DFT results

At the r²SCAN level, Al7 Pd2 Y3 in R-3m, #166 (uniaxial strain ∥ [0001]: +2%) shows a density of states N(E) averaged over approximately E_F ± 0.4 eV of 0.439 states/eV per atom, a ΔE vs. the undeformed cell of 3.884 meV per atom and a uniaxial tensile stress (negative in compression) of 3.371 GPa. According to rev-vdW-DF2, Ta2 Te8 V1 W1 in P3m1, #156 ((0001)-plane biaxial strain: -0.8%) (remark: doubtful) has a density of states N(E) averaged over approximately E_F ± 0.4 eV of 0.581 states/eV per atom and a ΔE vs. the undeformed cell of 1.459 meV per atom. According to GGA-PBEsol, As2 S1 Sc3 in P6_3/mmc, #194 has a density of states N(E) averaged over approximately E_F ± 0.4 eV of 0.327 states/eV per atom. According to GGA-PBEsol, TaV2Rh3Ni6 in C2/m (+4.5% biaxial strain in the (100) plane) has a density of states N(E) averaged over approximately E_F ± 0.4 eV of 1.028 states/eV per atom, a ΔE vs. the undeformed cell of 66.42 meV per atom and a half-trace of the in-plane stress tensor (compression negative) of 17.95 GPa. According to HSE, Ge1 Pb6 Si5 in P3m1, #156 (at the lattice parameters of Sn6GeSi5) has a density of states N(E) averaged over approximately E_F ± 0.4 eV of 0.153 states/eV per atom. At the HSE level, Al5 Ga1 Ni6 in Cmmm, #65 shows a density of states N(E) averaged over approximately E_F ± 0.4 eV of 0.310 states/eV per atom. According to GGA-PBEsol, NbTa3C2 in C2/m has a density of states N(E) averaged over approximately E_F ± 0.4 eV of 0.326 states/eV per atom. According to GGA-PBEsol, C1 Pb5 Si10 in P3m1, #156 has a density of states N(E) averaged over approximately E_F ± 0.4 eV of 0.320 states/eV per atom. At the r2SCAN-L level, Sr3NiAs2O9 in P-3m1 (on the lattice of Sr3NiSb2O9) shows a density of states N(E) averaged over approximately E_F ± 0.4 eV of 0.377 states/eV per atom, a spin polarization around the Fermi energy of -18.04 % and a largest local magnetic moment (spin contribution) of 1.661 μB. At the r²SCAN level, Ga1 Pu1 in I4/mmm, #139 shows a density of states N(E) averaged over approximately E_F ± 0.4 eV of 1.533 states/eV per atom, a spin polarization around the Fermi energy of 70.75 % and a largest local magnetic moment (spin contribution) of 5.175 μB. At the GGA-PBEsol level, As6 Cu4 N12 O1 in I-43m, #217 (at the lattice parameters of Cu4P6N12O) shows a density of states N(E) averaged over approximately E_F ± 0.4 eV of 0.453 states/eV per atom. At the BLYP level, C1 La1 Nb1 Si2 V1 in P4/mmm, #123 (under 15 GPa pressure) shows a density of states N(E) averaged over approximately E_F ± 0.4 eV of 0.553 states/eV per atom. At the vdW-DF3-opt1 level, Al8 Ga4 La2 Ni1 Pt1 in I4/mmm, #139 shows a density of states N(E) averaged over approximately E_F ± 0.4 eV of 0.224 states/eV per atom. At the GGA-PBEsol level, Al1 Co3 Sc2 in P6_3/mmc, #194 (at the lattice parameters of Sc2Co3In) shows a density of states N(E) averaged over approximately E_F ± 0.4 eV of 1.128 states/eV per atom, a spin polarization around the Fermi energy of -41.12 %, a Voigt–Reuss–Hill shear modulus of 33.79 GPa, an aggregate Young's modulus Y (VRH) of 89.65 GPa, an elastic modulus C11 of 167.9 GPa and an elastic modulus C12 of 89.13 GPa. At the GGA-PBEsol level, BaMgZnGa2 in F222 shows a density of states N(E) averaged over approximately E_F ± 0.4 eV of 0.459 states/eV per atom and an E − E(I-4m2 ordering) of -5.600 meV per atom. According to LDA, Ba1 O8 Sb5 in P4/m, #83 has a density of states N(E) averaged over approximately E_F ± 0.4 eV of 0.174 states/eV per atom.